tetragonal ordered BeSn0.5Ge0.5P2 (No. 82); r2SCAN+rVV10; total magnetic moment per atom 0.00 μ_B/atom
tetragonal Co2Fe (No. 123), (102) face; RPBE; workfunction 4.34 eV